amorphous InGaZnO<sub>4</sub> with a low mass density of 5.24 g cm⁻³, O atom (bonded to 1 In, 1 Ga and 2 Zn; 3.55 Å from the defect) at an O vacancy (charge +2; the missing O was bonded to 1 Ga and 2 Zn; nearest metals Zn at 2.1 Å, Zn at 3.1 Å, Zn at 3.3 Å, Zn at 3.4 Å and In at 3.4 Å) | r2SCAN meta-GGA (remark: not checked against measurements; a learned potential made the glass; includes a lasting rearrangement of the glass; without the cell's charged background, about 0.2 eV higher per unit of positive charge; with the core hole its sign may differ) | O 1s binding energy shift without final-state effects, relative to the O average in the defect-free film: 0.31 eV | O 1s binding energy shift in the initial-state approximation, relative to the same atom without the defect: -0.20 eV